Mo(110)-(2×1)-O (θ = 1/2, 3-fold hollow sites), surface Mo atom (bonded to 2 O and 10 Mo, and to F of the adsorbate; 1.1 Å below the adsorbate-free surface's top heavy atom) beside intact adsorbed HfF4, coverage 0.89 per nm² by r2SCAN ΔSCF on r2SCAN+rVV10 geometries (remark: its lab check passed, but had no case like this) => Mo 3d5/2 binding energy (referenced to the Fermi level, calibrated to one measured line) 228.31 eV, ΔEB(Mo 3d5/2) relative to the substrate line 0.42 eV, Mo 3d5/2 initial-state shift vs. the substrate line 0.47 eV, relaxation contribution to the Mo 3d5/2 chemical shift with respect to the substrate peak -0.05 eV